Calculated properties

ωB97M-V/SMD//B3LYP-D4 with 12 explicit outer waters run on aqueous [Ga(C6H5O7)(OH)(H2O)2]⁻ ion, octahedral, singlet, ligand bound by 1 alcohol O and 2 carboxyl O, protonated at carboxyl O; ligand, in any protonation state: citrate finished: total intrinsic atomic orbital charge on the outer waters = -0.25 e
transition-state theory on rev-vdW-DF2 with r2SCAN+rVV10's prefactor run on a single Mo adatom on bare TaC(100) (remark: the same calculation in r2SCAN+rVV10 missed its lab check on barriers; only a scale, as the barrier is under 3 kT) finished: rate per path of hopping in the easiest direction (400 °C) = 8.2e+10 s⁻¹
r2SCAN ΔSCF on r2SCAN+rVV10 geometries run on Ru(0001) with a quarter monolayer of atomic oxygen adsorbed at hcp hollows in a (2×2) arrangement, C atom (bonded to N and 2 C; 2.8 Å above the adsorbate-free surface's top heavy atom) of intact adsorbed benzotriazole, surface concentration Γ = 0.99 nm⁻² (remark: not checked against measurements) finished: core-level C 1s binding-energy shift (relative to C bonded to N and 2 C in gaseous benzotriazole, 1.36, 1.39 and 1.41 Å from its heavy neighbours, after adding the adsorbate-free surface's work function) = -0.84 eV, initial-state part of the C 1s shift (relative to C bonded to N and 2 C in gaseous benzotriazole, 1.36, 1.39 and 1.41 Å from its heavy neighbours, after adding the adsorbate-free surface's work function) = 1.68 eV, final-state (screening) part of the C 1s shift (relative to C bonded to N and 2 C in gaseous benzotriazole, 1.36, 1.39 and 1.41 Å from its heavy neighbours, after adding the adsorbate-free surface's work function) = -2.52 eV
HISS run on low quartz (silica), silicon vacancy defect, total magnetic moment 0 μB for q = 0 and 1 μB for q = -1, metastable configuration at q = -1 (remark: a lower electronic state was found; one charge is never the lowest (negative U); one vibration describes it poorly; such values missed their lab check) finished: Huang Rhys factor (charge 0, from the geometry of charge -1) = 52, effective phonon energy (charge 0, along the 0/-1 configuration coordinate) = 78 meV, effective phonon energy (charge -1, along the 0/-1 configuration coordinate) = 21 meV